Computed values

PtNiCoAl3 intermetallic (space group P4mm) by HSE06 (remark: without LO-TO splitting) => top zone-centre optical mode 383 1/cm
Li3SbSe4 (space group I-42m) by HSE06 => calculated Eg (direct) 2.513 eV
Ge4SeTe3 (space group Cmmm) by PBEsol => heat of formation -0.12 eV/atom
CuLa2LiO2S2 (space group P-4m2), -1.6% biaxial strain in the (100) plane by SevenNet-0 (machine-learned potential) => strain energy per atom 3.945 meV per atom, average of the two in-plane principal stresses (tension taken as positive) -2.322 GPa
hafnium tin oxide HfSnO4 (space group Cmmm), -4.5% biaxial strain in the (001) plane by r2SCAN => calculated Eg (direct) 3.396 eV
strontium calcium oxide Sr3CaO4 (space group Pm-3m) by r2SCAN => static k value 39.2
ScLiFr2Br2Cl4 (space group I4/mmm) by PBEsol => heat of formation -2.03 eV/atom
TiAuIn2 intermetallic (space group P4/mmm), -3.6% uniaxial strain along [001], other dimensions held by r2SCAN => calculated band gap 0.00 eV
iron silicide FeSi2 (space group Fm-3m), +2.4% biaxial strain in the (001) plane by PET-OMat-S (machine-learned potential) (remark: without LO-TO splitting) => top zone-centre optical mode 320 1/cm
PtCd2 intermetallic (space group Cmcm) by r2SCAN => average volume per atom 18.1 Å³ per atom
SrSb3 (space group C2/m) by MACE-MPA-0 (machine-learned potential) => Hill-averaged shear modulus GH 11.48 GPa, Young's modulus (Voigt–Reuss–Hill average) 30.78 GPa, polycrystalline Poisson's ratio ν (Hill average) 0.341, longitudinal wave velocity of the polycrystalline aggregate 2.963 km s⁻¹, transverse sound velocity vt of the polycrystalline aggregate 1.457 km s⁻¹, Debye temperature derived from elastic moduli 149.2 K
NbSi (space group Pnma) by r2SCAN => average volume per atom 15.4 Å³ per atom
PbTe (space group P63/mmc), +1.2% biaxial strain in the (11-20) plane by r2SCAN => unit-cell parameter a 4.571 Å, length of lattice vector c 8.024 Å, calculated density 7.755 g/cc, mean distance to the closest neighbouring atom 3.299 Å, d_min(Pb–first shell) 3.299 Å, maximum first-shell Pb–neighbour separation r_max 3.308 Å; vs expt.: unstrained PbTe (altaite, Fm-3m): density 8.16 g/cm³ (293 K)
In3GaP2Sb2 (space group Cm) by HISS+SOC => me* 0.07 m₀
In3GaSe3S (space group R3m) by r2SCAN+D3(BJ) => unit-cell parameter a 3.914 Å, length of lattice vector c 49.72 Å, calculated density 5.159 g/cc, mean distance to the closest neighbouring atom 2.569 Å, d_min(Ga–first shell) 2.510 Å, maximum first-shell Ga–neighbour separation r_max 2.613 Å
Cd2Ge2PSbAs2 (space group C2) by MS0 => heat of formation -0.05 eV/atom